{"formula": "a-HfO2 slab with 6.7 surface OH per nm²", "case": "H2O adsorbed on a full inhibitor layer of HCOOH (bound by HCOOH + OH* → CHO2* + H2O; 6.7 per nm²), 10 Pa gas pressure, 1.19 nm² cell", "xc": "transition-state theory on HSE06-D3(BJ)//r2SCAN+rVV10", "remark": "r2SCAN+rVV10 missed its lab check on layers' densities and losses; one patch of a glass that a learned potential made", "log10 θ_mol,eq (fractional, non-reactive) at 250 °C": -6.8}